Calculated properties

HSE06+D3 run on Cd3Zn(SH)SeS2Cl [P21/m, No. 11] finished: calculated least direct gap = 2.42 eV, calculated band gap with spin-orbit coupling = 2.40 eV, density = 4.46 g/cm³, energy above competing phases = 47 meV/atom